{"formula": "ZnHfF6", "sg": "Pmn21", "case": "no spin", "xc": "r2SCAN meta-GGA", "formation energy per atom [eV/atom]": -3.48}
{"formula": "SrMn(CO3)2", "sg": "R-3, no. 148", "xc": "r²SCAN+U", "formation energy per atom [eV/atom]": -2.18}
{"formula": "BiScO2", "sg": "P-1, no. 2", "xc": "r²SCAN+rVV10", "formation energy per atom [eV/atom]": -2.63}
{"formula": "FeVO4", "sg": "Cc, no. 9", "xc": "r²SCAN+U", "formation energy per atom [eV/atom]": -2.02, "measured": "FeVO4 (P-1): formation enthalpy = -277.72 kcal/mol (298 K)"}
{"formula": "Mn3Co6Ge2P", "sg": "P-3m1, no. 164", "xc": "r2SCAN meta-GGA", "formation energy per atom [eV/atom]": -0.30}
{"formula": "VZn3", "sg": "Pm-3m, no. 221", "case": "nonmagnetic calculation", "xc": "r2SCAN meta-GGA", "formation energy per atom [eV/atom]": -0.08}
{"formula": "Mo7Si3", "sg": "I-4m2", "xc": "r2SCAN meta-GGA", "formation energy per atom [eV/atom]": -0.27}
{"formula": "Cs2Cu3SbF11", "sg": "Pm, no. 6", "xc": "r²SCAN+U", "formation energy per atom [eV/atom]": -2.34}